First-principles data

compound & case & method & remark & segregation energy at the most stable site, relative to a substitutional site in bulk RhAl (negative = favorable segregation) [eV] \\
\hline
Ta substituting for Rh at the Σ5 (310)[001] symmetric tilt grain boundary in RhAl with the CsCl structure & Γ = 1/0.84 atoms/nm² & DFT (PBEsol) & not checked against measurements & -1.95 \\